Within r2SCAN + T-matrix and Boltzmann transport, substitutional platinum on the zinc site in ZnO (neutral, 2 unpaired electrons, off-centre Pt, direction-averaged) (remark: this method missed its lab check; leaves out scattering by the defect's spin or reorientation; rough, as an atom is too loosely held to be harmonic) is found to have a defect concentration nd that lowers κL by 10% at room temperature of 5.8e+18 cm⁻³ and a defect concentration nd that lowers κL by 50% at room temperature of 9e+19 cm⁻³.

Substitutional magnesium on the gallium site in alpha-Ga2O3 (charge state +1, free-carrier scattering neglected, directionally averaged) was studied in r2SCAN + T-matrix and Boltzmann transport (remark: this method missed its lab check on dopants that give free carriers; the defect's scattering is probably a little low), where its defect concentration nd that lowers κL by 10% at room temperature equals 6.6e+19 cm⁻³ and its defect concentration nd that lowers κL by 50% at room temperature equals 9.8e+20 cm⁻³.

Within PBEsol (partly with r2SCAN force constants) + T-matrix and Boltzmann transport, interstitial Cr in diamond-cubic Ge (Fd-3m) (charge +1, 5 unpaired electrons, no free-carrier scattering) (remark: the same calculation in r2SCAN missed its lab check on dopants that give free carriers; leaves out scattering by the defect's spin or reorientation; the host's gap nearly or wholly closes in this functional; rough, as an atom is too loosely held to be harmonic; sensitive to a small gap between the defect's levels) is found to have a defect concentration nd that lowers κL by 10% at room temperature of 5e+18 cm⁻³ and a defect concentration nd that lowers κL by 50% at room temperature of 1.3e+20 cm⁻³.

Within r2SCAN + T-matrix and Boltzmann transport, Ag on Ga's site in ZnInGaO4 (R3m) (ordered model, neutral, averaged over directions) (remark: this method missed its lab check; the real, disordered material conducts heat much less well) is found to have a defect concentration nd that lowers κL by 10% at room temperature of 3.2e+19 cm⁻³ and a defect concentration nd that lowers κL by 50% at room temperature of 8.9e+20 cm⁻³.

Substitutional calcium on the carbon site in 4H-SiC (4H phase, Ca displaced from the C h site on relaxation, +2 charge state, without scattering by free carriers, isotropic average) was studied in r2SCAN + T-matrix and Boltzmann transport (remark: this method missed its lab check on dopants that give free carriers; the defect's scattering is probably a little low; may not be converged in the phonon mesh; rough, as its electronic state depends on the k-points), where its defect concentration nd that lowers κL by 10% at room temperature equals 1.6e+18 cm⁻³ and its defect concentration nd that lowers κL by 50% at room temperature equals 3.3e+19 cm⁻³.

An interstitial molybdenum atom in zinc-blende BAs (neutral charge state) was studied in HSE06 (partly with r2SCAN force constants) + T-matrix and Boltzmann transport (remark: the same calculation in r2SCAN missed its lab check; from a small supercell, whose images affect the defect strongly), where its defect concentration nd that lowers κL by 10% at room temperature equals 1.9e+17 cm⁻³ and its defect concentration nd that lowers κL by 50% at room temperature equals 2e+18 cm⁻³.

Within HSE06 (partly with r2SCAN force constants) + T-matrix and Boltzmann transport, substitutional arsenic on the zinc site in ZnTe (q = +1, without phonon-carrier scattering) (remark: the same calculation in r2SCAN missed its lab check on dopants that give free carriers; the defect's scattering is probably a little low; from a small supercell, whose images affect the defect strongly) is found to have a defect concentration nd that lowers κL by 10% at room temperature of 3.4e+18 cm⁻³ and a defect concentration nd that lowers κL by 50% at room temperature of 7.5e+19 cm⁻³.